Calculated properties

CaRuIn$_{5}$ (P4/mmm) / r²SCAN / Ca-3d N(E$_{F}$) per eV per Ca atom: 0.40 / Ru-4d N(E$_{F}$) per eV per Ru atom: 0.96 / In-5s N(E$_{F}$) per eV per In atom: 0.065 / In-5p N(E$_{F}$) per eV per In atom: 0.28
LaNi9Zn2 (P4/mbm) / r²SCAN / La-5d N(E$_{F}$) per eV per La atom: 0.34 / La-4f N(E$_{F}$) per eV per La atom: 0.060 / Ni-3d N(E$_{F}$) per eV per Ni atom: 0.95 / Zn-3d N(E$_{F}$) per eV per Zn atom: 0.009
ScZnGa$_{5}$ (P4/mmm) / r²SCAN / Sc-3d N(E$_{F}$) per eV per Sc atom: 0.38 / Zn-3d N(E$_{F}$) per eV per Zn atom: 0.016 / Ga-4s N(E$_{F}$) per eV per Ga atom: 0.082 / Ga-4p N(E$_{F}$) per eV per Ga atom: 0.18
Sc2Ir5Sn (Pbam) / r²SCAN / Sc-3d N(E$_{F}$) per eV per Sc atom: 0.16 / Ir-5d N(E$_{F}$) per eV per Ir atom: 0.45 / Sn-5s N(E$_{F}$) per eV per Sn atom: 0.030 / Sn-5p N(E$_{F}$) per eV per Sn atom: 0.17
Zr$_{8}$Ti (I4/mmm) / r²SCAN / Zr-4d N(E$_{F}$) per eV per Zr atom: 1.22 / Ti-3d N(E$_{F}$) per eV per Ti atom: 1.51
BiSn$_{4}$Te$_{2}$Se (P2/m) / r2SCAN+rVV10 / Se-4p N(E$_{F}$) per eV per Se atom: 0.20
Ir3Zn2 (R-3m) / r²SCAN / Ir-5d N(E$_{F}$) per eV per Ir atom: 0.62 / Zn-3d N(E$_{F}$) per eV per Zn atom: 0.013
CaThH$_{4}$ (P4/mmm) / r²SCAN / Ca-3d N(E$_{F}$) per eV per Ca atom: 0.30 / Th-6d N(E$_{F}$) per eV per Th atom: 0.85 / Th-5f N(E$_{F}$) per eV per Th atom: 0.18 / H-1s N(E$_{F}$) per eV per H atom: 0.008